{"formula": "Cl6K4Sn", "sg": "R-3c", "xc": "r2SCAN+rVV10", "per-atom electron population of the occupied K(3p) states": 6.0, "centroid of the occupied K 3p PDOS (E_VBM = 0) [eV]": -12.93, "per-atom electron population of the occupied Sn(5s) states": 1.9, "centroid of the occupied Sn 5s PDOS (E_VBM = 0) [eV]": -4.53, "per-atom electron population of the occupied Sn(5p) states": 1.4, "per-atom electron population of the occupied Cl(3p) states": 5.7}
{"formula": "P2Ru3", "sg": "P-3m1", "xc": "r2SCAN", "per-atom electron population of the occupied Ru(4d) states": 7.4, "centre of gravity of the occupied Ru 4d states with respect to the Fermi energy [eV]": -2.71, "per-atom electron population of the occupied P(3p) states": 3.2, "centre of gravity of the occupied P 3p states with respect to the Fermi energy [eV]": -5.34}
{"formula": "AcH4Ir", "sg": "C2/c", "xc": "r2SCAN", "per-atom electron population of the occupied Ac(6d) states": 1.8, "centroid of the occupied Ac 6d PDOS (E_VBM = 0) [eV]": -2.67, "per-atom electron population of the occupied Ac(5f) states": 0.5, "centroid of the occupied Ac 5f PDOS (E_VBM = 0) [eV]": -1.80, "per-atom electron population of the occupied Ir(5d) states": 8.1, "centroid of the occupied Ir 5d PDOS (E_VBM = 0) [eV]": -1.17}
{"formula": "Cu2S4TiZn", "sg": "I-42m", "xc": "r2SCAN", "per-atom electron population of the occupied S(3p) states": 4.9, "centroid of the occupied S 3p PDOS (E_VBM = 0) [eV]": -3.64}
{"formula": "Cs2I4RbTl", "sg": "P2/m", "xc": "r2SCAN+rVV10", "per-atom electron population of the occupied Tl(6p) states": 0.9, "per-atom electron population of the occupied I(5p) states": 5.6, "centroid of the occupied I 5p PDOS (E_VBM = 0) [eV]": -0.86}
{"formula": "Al4CoLa", "sg": "Cmcm", "xc": "r2SCAN", "per-atom electron population of the occupied La(5d) states": 2.6, "centre of gravity of the occupied La 5d states with respect to the Fermi energy [eV]": -2.31, "per-atom electron population of the occupied La(4f) states": 0.2, "centre of gravity of the occupied La 4f states with respect to the Fermi energy [eV]": -1.47, "per-atom electron population of the occupied Co(3d) states": 8.1, "centre of gravity of the occupied Co 3d states with respect to the Fermi energy [eV]": -1.52}
{"formula": "La8RuRh5", "sg": "I-4", "xc": "r2SCAN", "per-atom electron population of the occupied La(5d) states": 2.1, "centre of gravity of the occupied La 5d states with respect to the Fermi energy [eV]": -2.05, "per-atom electron population of the occupied La(4f) states": 0.2, "centre of gravity of the occupied La 4f states with respect to the Fermi energy [eV]": -1.81, "per-atom electron population of the occupied Ru(4d) states": 7.5, "centre of gravity of the occupied Ru 4d states with respect to the Fermi energy [eV]": -1.62}
{"formula": "Mn4Fe3Ga2", "sg": "P-1", "xc": "r2SCAN", "per-atom electron population of the occupied Mn(3d) states": 5.7, "centre of gravity of the occupied Mn 3d states with respect to the Fermi energy [eV]": -2.75, "per-atom electron population of the occupied Fe(3d) states": 6.7, "centre of gravity of the occupied Fe 3d states with respect to the Fermi energy [eV]": -2.65, "per-atom electron population of the occupied Ga(4s) states": 1.3, "centre of gravity of the occupied Ga 4s states with respect to the Fermi energy [eV]": -7.37}
{"formula": "C16H14N4O4", "sg": "P-1", "xc": "r2SCAN+rVV10", "per-atom electron population of the occupied C(2p) states": 2.6, "centroid of the occupied C 2p PDOS (E_VBM = 0) [eV]": -5.78, "per-atom electron population of the occupied H(1s) states": 0.6, "centroid of the occupied H 1s PDOS (E_VBM = 0) [eV]": -6.24, "per-atom electron population of the occupied O(2p) states": 4.3, "centroid of the occupied O 2p PDOS (E_VBM = 0) [eV]": -4.77}
{"formula": "RbNdSnBr6", "sg": "P312", "xc": "r2SCAN+rVV10", "per-atom electron population of the occupied Br(4p) states": 5.4, "centroid of the occupied Br 4p PDOS (E_VBM = 0) [eV]": -2.06}
{"formula": "BaCuRhSb2", "sg": "P4/nmm", "xc": "r2SCAN", "per-atom electron population of the occupied Sb(5s) states": 1.7, "centre of gravity of the occupied Sb 5s states with respect to the Fermi energy [eV]": -9.72, "per-atom electron population of the occupied Sb(5p) states": 3.8, "centre of gravity of the occupied Sb 5p states with respect to the Fermi energy [eV]": -3.32}
{"formula": "TlAgS", "sg": "Pnma", "xc": "r2SCAN", "per-atom electron population of the occupied Tl(6s) states": 1.9, "centroid of the occupied Tl 6s PDOS (E_VBM = 0) [eV]": -5.09, "per-atom electron population of the occupied Tl(6p) states": 1.1, "per-atom electron population of the occupied Ag(4d) states": 9.8, "centroid of the occupied Ag 4d PDOS (E_VBM = 0) [eV]": -4.04, "per-atom electron population of the occupied S(3p) states": 4.8}
{"formula": "CaMn(CO3)2", "sg": "R-3", "xc": "r2SCAN+U", "per-atom electron population of the occupied Mn(3d) states": 5.2, "centroid of the occupied Mn 3d PDOS (E_VBM = 0) [eV]": -2.00, "per-atom electron population of the occupied C(2p) states": 1.4, "centroid of the occupied C 2p PDOS (E_VBM = 0) [eV]": -6.96, "per-atom electron population of the occupied O(2p) states": 4.9, "centroid of the occupied O 2p PDOS (E_VBM = 0) [eV]": -4.13}
{"formula": "Ba2Bi5Pd", "sg": "I4mm", "xc": "r2SCAN+rVV10", "per-atom electron population of the occupied Ba(5p) states": 6.0, "centre of gravity of the occupied Ba 5p states with respect to the Fermi energy [eV]": -13.83, "per-atom electron population of the occupied Pd(4d) states": 9.4, "centre of gravity of the occupied Pd 4d states with respect to the Fermi energy [eV]": -3.04, "per-atom electron population of the occupied Bi(6s) states": 1.9, "centre of gravity of the occupied Bi 6s states with respect to the Fermi energy [eV]": -10.76}
{"formula": "C4H16I4N2O2Sn", "sg": "P2_1/c", "xc": "r2SCAN+rVV10", "per-atom electron population of the occupied N(2p) states": 3.5, "centroid of the occupied N 2p PDOS (E_VBM = 0) [eV]": -9.37, "per-atom electron population of the occupied H(1s) states": 0.5, "centroid of the occupied H 1s PDOS (E_VBM = 0) [eV]": -7.29, "per-atom electron population of the occupied Sn(5s) states": 1.9, "centroid of the occupied Sn 5s PDOS (E_VBM = 0) [eV]": -6.00}
{"formula": "Cr2NaO8Th", "sg": "I-4m2", "xc": "r2SCAN+U", "per-atom electron population of the occupied Cr(3d) states": 3.9, "centroid of the occupied Cr 3d PDOS (E_VBM = 0) [eV]": -5.53, "per-atom electron population of the occupied Th(6d) states": 1.3, "centroid of the occupied Th 6d PDOS (E_VBM = 0) [eV]": -5.00, "per-atom electron population of the occupied Th(5f) states": 0.6, "centroid of the occupied Th 5f PDOS (E_VBM = 0) [eV]": -3.90}
{"formula": "CuF6LiMg", "sg": "P4_2nm", "xc": "r2SCAN", "per-atom electron population of the occupied Cu(3d) states": 8.7, "centroid of the occupied Cu 3d PDOS (E_VBM = 0) [eV]": -3.02, "per-atom electron population of the occupied F(2p) states": 5.7, "centroid of the occupied F 2p PDOS (E_VBM = 0) [eV]": -1.78}
{"formula": "Al3AuCa3", "sg": "C2/m", "xc": "r2SCAN", "per-atom electron population of the occupied Au(5d) states": 9.7, "centre of gravity of the occupied Au 5d states with respect to the Fermi energy [eV]": -5.22, "per-atom electron population of the occupied Al(3p) states": 2.9, "centre of gravity of the occupied Al 3p states with respect to the Fermi energy [eV]": -1.82}
{"formula": "Al2CrMnRh4", "sg": "P4/mmm", "xc": "r2SCAN", "per-atom electron population of the occupied Al(3p) states": 2.2, "centre of gravity of the occupied Al 3p states with respect to the Fermi energy [eV]": -3.89}
{"formula": "AgCuTe3Zr", "sg": "C2/m", "xc": "r2SCAN+rVV10", "per-atom electron population of the occupied Ag(4d) states": 9.9, "centroid of the occupied Ag 4d PDOS (E_VBM = 0) [eV]": -4.71, "per-atom electron population of the occupied Cu(3d) states": 9.8, "centroid of the occupied Cu 3d PDOS (E_VBM = 0) [eV]": -2.83, "per-atom electron population of the occupied Zr(4d) states": 2.9, "centroid of the occupied Zr 4d PDOS (E_VBM = 0) [eV]": -2.76}
{"formula": "As2BaCd2O8", "sg": "R-3", "xc": "r2SCAN", "per-atom electron population of the occupied As(4p) states": 1.2, "centroid of the occupied As 4p PDOS (E_VBM = 0) [eV]": -4.31, "per-atom electron population of the occupied O(2p) states": 5.1, "centroid of the occupied O 2p PDOS (E_VBM = 0) [eV]": -2.19}
{"formula": "AsBaS2", "sg": "P2_1/c", "xc": "r2SCAN+rVV10", "per-atom electron population of the occupied Ba(5p) states": 6.0, "centroid of the occupied Ba 5p PDOS (E_VBM = 0) [eV]": -12.78, "per-atom electron population of the occupied As(4s) states": 1.8, "centroid of the occupied As 4s PDOS (E_VBM = 0) [eV]": -10.69, "per-atom electron population of the occupied As(4p) states": 3.0, "per-atom electron population of the occupied S(3p) states": 4.9}
{"formula": "PdPt5V4", "sg": "P4/mmm", "xc": "r2SCAN", "per-atom electron population of the occupied V(3d) states": 3.9, "centre of gravity of the occupied V 3d states with respect to the Fermi energy [eV]": -1.98, "per-atom electron population of the occupied Pd(4d) states": 9.3, "centre of gravity of the occupied Pd 4d states with respect to the Fermi energy [eV]": -2.63, "per-atom electron population of the occupied Pt(5d) states": 8.9, "centre of gravity of the occupied Pt 5d states with respect to the Fermi energy [eV]": -4.19}
{"formula": "Al4Ba2Ga3Zn", "sg": "P-4m2", "xc": "r2SCAN", "per-atom electron population of the occupied Ga(4p) states": 2.6, "centre of gravity of the occupied Ga 4p states with respect to the Fermi energy [eV]": -2.75, "per-atom electron population of the occupied Al(3p) states": 2.3, "centre of gravity of the occupied Al 3p states with respect to the Fermi energy [eV]": -2.99}